Compound  Symmetry  Case  Method  Calculated VBM–CBM gap [eV]
TaCo3  R-3m  +4.5% uniaxial strain along [0001]  WC  0.0
ZrPb4Ge5  I-4  -  HSE06 hybrid DFT  0.6
hexagonal FePt9  P-6m2, #187  -  DFT (PBEsol)  0.0
tetragonal Sc3InAlN5  I4mm, #107  under biaxial strain of +3% in the (110) plane, other dimensions fixed  DFT (PBE)  0.4